Computed values

- Zn2SbBr (space group P-4m2): GGA-PBEsol V/N 27.6 Å³/atom
- Rb3TeF (space group No. 221): PET-MAD-S 1.6 (machine-learned potential) V/N 33.4 Å³/atom
- KLiCu2Se2 (space group No. 12): HISS V/N 20.0 Å³/atom
- NdNi4Ag (space group No. 216): PET-OMat-S (machine-learned potential) V/N 14.7 Å³/atom
- TaNbAsP (space group No. 25): GGA-PBEsol V/N 16.3 Å³/atom
- In2GaAsSb2 (space group I-4m2): optB86b-vdW V/N 31.2 Å³/atom
- Zr4TiNb3Ge4 (space group I-42m): r2SCAN+SOC V/N 18.5 Å³/atom
- TiAg2Al (space group Fm-3m): r²SCAN V/N 16.4 Å³/atom